Computed values

## Hg5S3Se2(1 0 0) surface in C2, 9.5 Å thick film
WC results
EA: 4.62 eV

## Ag2ZnSnS4 in I-42m
MACE-MPA-0+D3(BJ) (machine-learned potential) results
B0: 61 GPa

## In4S3Se3 in C2, As_Se center (site 2 of 2), 1 out of 9
MACE-MPA-0 (machine-learned potential) results
substitutional energy: 1.21 eV

## HgBiAs in P3m1, (11-20) surface, 4.1 Å film
DFT (LDA) results
calculated Eg: 0.30 eV

## In5NP4 in Cm
DFT-r2SCAN results
unit-cell parameter a: 7.024 Å
lattice parameter b: 4.056 Å
unit-cell parameter c: 16.75 Å

## Ru5Ir3AgCu in P3m1, Pd substituting for Ir (site 1 of 3), 11.1% Pd
DFT-PBEsol results
DOS near EF (about ±0.4 eV): 1.046 states/eV per atom
spin polarization ratio near the Fermi energy: 0.46 %
largest local magnetic moment (spin contribution): 0.376 Bohr magnetons

## AgAlS2 in R-3m, (11-20) surface, 12.3 Å film
HSEsol results
calculated direct band gap: 2.767 eV
experiment: bulk AgAlS2 (chalcopyrite, I-42d): band gap = 3.13 eV

## Sc5Te3 in P6_3/mcm, Zr_Sc center (8-fold site), 10% Zr doping
DFT-r2SCAN results
unit-cell parameter a: 8.523 Å
unit-cell parameter c: 5.790 Å
mean dopant–neighbour distance over the 8 closest atoms: 3.012 Å
change in average atomic volume: 0.109 %